DD-r2SCAN run on HZO (HfZrO4) (space group Pc), Hf-site Y (Y_Hf), total magnetization (μB): 1 for q = 0, 0 for q = -1 (remark: the same atoms are lower as another defect; from an extrapolated curve; such values missed their lab check) finished: ΔE_rel at q = 0, initial geometry q = -1 = 1.11 eV, electron–phonon coupling strength (Huang–Rhys factor) in charge state 0, from the geometry of charge state -1 = 34
LC-ωPBE-D3(BJ)/SMD//B3LYP-D4 with no outer waters run on aqueous conversion of [Fe(C6H5O3)(H2O)4]²⁺ (octahedral, sextet, ligand bound by 1 carbonyl O and 1 phenolic O) to [Fe(C6H6O3)(OH)(H2O)4]²⁺ (octahedral, sextet, ligand bound by 1 phenolic O, protonated at carbonyl O), balanced by liquid water; ligand, in any protonation state: maltolate (remark: not checked against measurements) finished: standard Gibbs energy change (ΔG°, 25 °C) = 29.7 kJ/mol
r2SCAN meta-GGA run on silicon (Si), Bi on a lattice site neighboring C on a lattice site (Bi_Si–C_Si), charge 0, C3v symmetry, local vibrational mode: the only one, 2-fold degenerate finished: ω_harm = 687 cm⁻¹, harmonic frequency calculated in the 64-atom host supercell with one k-point = 692 cm⁻¹, harmonic LVM frequency (defect carbon as ¹³C instead of ¹²C) = 665 cm⁻¹
DD-PBE0 on HSE06 geometries run on beta-silicon nitride (space group P6_3/m), antisite N on the Si sublattice (N_Si), charge +2, spin 1/2, about Cs symmetry, nucleus: N with 3 N at 1.33 to 1.35 Å, part of the defect, 2.58 Å from the atom with the most spin finished: ¹⁴N isotropic hyperfine coupling constant = -0.16 MHz, axial part b of the ¹⁴N hyperfine interaction (A∥ = a_iso + 2b) = 0.21 MHz, ¹⁴N quadrupole coupling constant e²qQ/h = -0.58 MHz, spin density integrated over the atom's Voronoi cell = -0.001 electrons